First-principles data

Q: What does r2SCAN+rVV10 give for Rb₂K₂OI₂ [I4/mmm]?
A: The energy above hull is 0.0 meV/atom, the cohesive energy is 2.85 eV/atom, the density is 3.43 g/cm³ and the formation energy with spin-orbit coupling is -1.520 eV/atom.

Q: What does r2SCAN+U+rVV10 give for CuPd₂Br₆ [C2/c]?
A: The energy above hull is 55 meV/atom and the density is 5.35 g/cm³.

Q: What does DFT (r2SCAN) give for Tl3DyAs2O6 [P-3m1] (remark: 4f levels left out)?
A: The energy above hull is 16 meV/atom, the density is 7.67 g/cm³ and the formation energy with spin-orbit coupling is -1.670 eV/atom.

Task: estimate the r2SCAN+U result for Na₂LiVCl₆ [R3].
Answer: energy above hull 21 meV/atom and density 2.38 g/cm³